compound; space group; system; method; remark; axial part b of the tungsten-183 hyperfine interaction (A∥ = a_iso + 2b) [MHz]
HZO (HfZrO4); Pc, No. 7; (La_Zr–W_Hf) defect complex, polar orthorhombic phase, Hf and Zr in alternate (001) planes, charge 0, spin 1/2, about C1 symmetry, nucleus: W with 7 O at 1.85 to 2.28 Å, part of the defect and with the most spin; r2SCAN on HSE06 geometries; "transition-metal guests' couplings missed their lab check; the orbital term is left out, and may be large; the isotropic part lacks core polarization; in a test radical the isotropic part was over 25% off the all-electron value"; -30.8
monoclinic HfO2; P21/c; S on O's site next to W on Hf's site, charge -1, spin 3/2, on the O site with 3 Hf at a mean 2.08 Å, about C1 symmetry, nucleus: W with 5 O at 2.02 to 2.20 Å and 1 S at 2.29 Å, part of the defect and with the most spin; HSE06 hybrid DFT; "transition-metal guests' couplings missed their lab check; the orbital term is left out, and may be large; the isotropic part lacks core polarization; in a test radical the isotropic part was over 25% off the all-electron value"; 1.52